{"compound": "amorphous In-Zn oxide (In:Zn = 1:1)", "system": "O atom (bonded to 2 In and 2 Zn; 3.59 Å from the defect) at an O vacancy (charge +2; the missing O was bonded to 2 In and 2 Zn; nearest metals Zn at 2.1 Å, Zn at 2.2 Å, In at 2.3 Å, In at 2.8 Å and In at 3.3 Å)", "method": "HSE06 on r²SCAN geometries", "remark": "such values missed their lab check; a learned potential made the glass", "¹⁷O quadrupole coupling C_Q (eQV_zz/h) [MHz]": 3.80}
{"compound": "IrSi", "space_group": "Pnma", "system": "vacancy-assisted Rh migration, Rh on an Si site next to an Si vacancy, the lowest-energy complex having Rh shifted to Ir's site, axis order b < a < c, μ limits set by elemental references or spontaneous vacancies, other phases excluded", "method": "r2SCAN", "remark": "this method missed its lab check; an upper bound; diffusion in real samples may be far faster", "Ir-rich activation energy for diffusion via equilibrium vacancies [eV]": 2.31, "Si-rich activation energy for diffusion via equilibrium vacancies [eV]": 3.77}